First-principles data

crystal; symmetry; case; method; remark; result
Zr2CSi; Pmn21, #31; -; PET-OMat-S (machine-learned potential); doubtful: it relaxed to a cell whose proportions differ from the given one's by over 8%; "shear modulus (Hill average) 60.02 GPa; Young's modulus (Hill average) 151.7 GPa; Poisson's ratio (Hill average) 0.264; longitudinal speed of sound in a polycrystal 5.819 km/s; transverse speed of sound in a polycrystal 3.296 km/s; elastic Debye temperature 426.7 K"
In4La3Mg2(010); C2/m, #12; d_slab = 7.4 Å; DFT (r2SCAN); -; density of states within about 0.2 eV of the Fermi level 0.904 states/eV per atom
Mo2FeKO8; P-3m1, #164; neutral vacant oxygen site (1-fold site), 36-atom host supercell; hybrid DFT (HSE06); doubtful; "theoretical widest gap near the Fermi level 2.371 eV; theoretical gap between filled and empty levels 0.000 eV; net spin moment of the cell 13 μB; largest spin moment on one atom 4.133 μB"
Ag4Si(110); P-421c, #114; d_slab = 7.7 Å; DFT (r2SCAN); -; work function 4.30 eV
GaS; R-3m; Mo substituting for S, 1 in 14; PBEsol+DMFT; -; "largest lasting moment of a d shell in the paramagnet 2.317 μB; largest instantaneous moment of a d shell 2.735 μB"
Al3InAs3Sb(11-20); P3m1, #156; d_slab = 10.4 Å; N12-SX; -; theoretical smallest direct gap 1.829 eV
CuPt6Cr; Fm-3m, #225; neutral vacant copper site, vs. pure elements, 32 atoms/cell; PET-OMat-S (machine-learned potential); -; defect formation energy 0.92 eV
wolframite-type NiMoO4; P2/c; Re substituting for Ni, 1 in 4; r²SCAN+rVV10; not the ground state; net spin moment of the cell 7 μB
GaCd2CuTe3S; Cm, #8; -; DFT (r2SCAN); -; volume 28.6 Å³ per atom
CrZrTaC3; Imm2; -; v2-sregTM; -; "density of states within about 0.4 eV of the Fermi level 0.355 states/eV per atom; spin polarisation near the Fermi level 36.56 %; largest spin moment on one atom 2.192 μB"
SnInSb; P3m1, #156; -; hybrid DFT (HSE06); doubtful: it includes the strain energy of another functional's geometry; energy of formation 0.01 eV per atom
ZrS2I2; -; Cl substituting for I in a sheet, 1 in 12; hybrid DFT (HSE06); -; "lattice constant a 7.289 Å; lattice constant b 12.36 Å; height between the outermost atoms 3.991 Å; mean distance from the doped site to its 2 nearest neighbours 2.626 Å; change in area per atom -1.451 %"
NiF4; P-1; Cl substituting for F (3-fold site), 1 in 28; r²SCAN+rVV10; -; "lattice constant a 3.064 Å; lattice constant b 3.071 Å; lattice constant c 7.919 Å; mean distance from the doped site to its 3 nearest neighbours 2.311 Å; change in volume per atom 4.098 %"
V2Co5Ni; I4/mmm; -; BEEF-vdW; doubtful: it includes the strain energy of another functional's geometry; energy of mixing from VCo3 and VNi3 in the Pm-3m structure -19.26 meV/atom
Ti3Nb3Ir2; R32; neutral Nb-on-Ir antisite, 32-atom cell, from the pure elements; DFT (PBEsol); -; defect formation energy 2.66 eV
Cr2W3N5; P-6m2, #187; neutral vacant tungsten site (site 1 of 2), vs. pure elements, 40 atoms/cell; DFT (PBEsol); -; defect formation energy -0.74 eV